{"formula": "barium magnesium tetrafluoride (BaMgF4)", "sg": "Cmc21", "xc": "r2SCAN meta-GGA", "Wulff shape flatness": 1.481, "percentage area of the main crystallographic form in the equilibrium habit [%]": 39, "average surface energy of the equilibrium crystal shape [J m⁻²]": 0.55}
{"formula": "MgNi4O5(O2)2", "sg": "P2/c", "xc": "r2SCAN meta-GGA", "Wulff shape flatness": 2.435, "percentage area of the main crystallographic form in the equilibrium habit [%]": 44}
{"formula": "SrGaAsO", "sg": "P63mc", "xc": "r2SCAN meta-GGA", "Wulff shape flatness": 1, "average surface energy of the equilibrium crystal shape [J m⁻²]": 0.778, "E_form (5 nm NP) [eV atom⁻¹]": -1.667}
{"formula": "Ni2MnTe3", "sg": "P21/m", "xc": "r2SCAN meta-GGA", "Wulff shape flatness": 3.708, "percentage area of the main crystallographic form in the equilibrium habit [%]": 69}
{"formula": "Ge2Te2Se", "sg": "Fdd2", "xc": "r2SCAN+rVV10", "Wulff shape flatness": 1.321}
{"formula": "CdGaSbTe", "sg": "R3m", "xc": "r2SCAN+rVV10", "Wulff shape flatness": 1, "average surface energy of the equilibrium crystal shape [J m⁻²]": 0.486}
{"formula": "CoTaTe2", "sg": "P21/c", "xc": "r2SCAN+rVV10", "Wulff shape flatness": 4.435, "percentage area of the main crystallographic form in the equilibrium habit [%]": 68, "average surface energy of the equilibrium crystal shape [J m⁻²]": 0.43}
{"formula": "Pb2SiO6", "sg": "C2/c", "xc": "r2SCAN meta-GGA", "Wulff shape flatness": 1.38, "percentage area of the main crystallographic form in the equilibrium habit [%]": 42, "average surface energy of the equilibrium crystal shape [J m⁻²]": 0.46, "E_form (5 nm NP) [eV atom⁻¹]": -1.424}
{"formula": "PtTl3", "sg": "P6322", "xc": "r2SCAN meta-GGA", "remark": "with most of the surface rearranged", "Wulff shape flatness": 1, "area fraction of {0001} facets in the Wulff shape [%]": 0.0}
{"formula": "TlCu2O2", "sg": "Imma", "xc": "r2SCAN meta-GGA", "Wulff shape flatness": 1.1, "average surface energy of the equilibrium crystal shape [J m⁻²]": 0.618}
{"formula": "Bi2TiO5", "sg": "Cmc21", "xc": "r2SCAN meta-GGA", "remark": "with most of the surface rearranged", "Wulff shape flatness": 1.09, "average surface energy of the equilibrium crystal shape [J m⁻²]": 0.73}
{"formula": "ordered In0.2Al0.8Sb", "sg": "Imm2", "xc": "r2SCAN+rVV10", "Wulff shape flatness": 1.036}
{"formula": "Ba3CdGa", "sg": "Cmcm", "xc": "r2SCAN+rVV10", "Wulff shape flatness": 1.6, "elongation of the Wulff polyhedron": 1.14, "E_form (5 nm NP) [eV atom⁻¹]": -0.149}
{"formula": "Cu2ZnGeTeS3", "sg": "P1", "xc": "r2SCAN+rVV10", "Wulff shape flatness": 1.075}
{"formula": "Li2GeTe3", "sg": "Cmc21", "xc": "r2SCAN+rVV10", "Wulff shape flatness": 1.08, "percentage area of the main crystallographic form in the equilibrium habit [%]": 27, "average surface energy of the equilibrium crystal shape [J m⁻²]": 0.33}
{"formula": "ZnInAsSe", "sg": "R3m", "xc": "r2SCAN+rVV10", "Wulff shape flatness": 1}
{"formula": "Ca3V2O7", "sg": "Cmc21", "xc": "r2SCAN meta-GGA", "Wulff shape flatness": 1.06, "percentage area of the main crystallographic form in the equilibrium habit [%]": 29, "average surface energy of the equilibrium crystal shape [J m⁻²]": 1.06}
{"formula": "Pb5Cu2(CO3)(SO4)3(OH)6", "sg": "Pmn21", "xc": "r2SCAN meta-GGA", "Wulff shape flatness": 1.37, "average surface energy of the equilibrium crystal shape [J m⁻²]": 0.41}
{"formula": "Ag2GeSeS2", "sg": "Cmc21", "xc": "r2SCAN+rVV10", "Wulff shape flatness": 1.155, "percentage area of the main crystallographic form in the equilibrium habit [%]": 30, "average surface energy of the equilibrium crystal shape [J m⁻²]": 0.39}
{"formula": "C5N6", "sg": "P3221", "xc": "r2SCAN meta-GGA", "Wulff shape flatness": 1}
{"formula": "CdBeS2", "sg": "Pna21", "xc": "r2SCAN+rVV10", "Wulff shape flatness": 1.02, "average surface energy of the equilibrium crystal shape [J m⁻²]": 0.716, "E_form (5 nm NP) [eV atom⁻¹]": -0.882}
{"formula": "Ti5CoSb2", "sg": "I4/mcm", "xc": "r2SCAN meta-GGA", "remark": "with most of the surface rearranged", "Wulff shape flatness": 1, "average surface energy of the equilibrium crystal shape [J m⁻²]": 1.39, "E_form (5 nm NP) [eV atom⁻¹]": -0.281}
{"formula": "Zn3BeS4", "sg": "R3m", "xc": "r2SCAN+rVV10", "Wulff shape flatness": 1, "average surface energy of the equilibrium crystal shape [J m⁻²]": 0.659}
{"formula": "CaHf15O31", "sg": "P1", "xc": "r2SCAN+rVV10", "Wulff shape flatness": 1.06, "percentage area of the main crystallographic form in the equilibrium habit [%]": 24}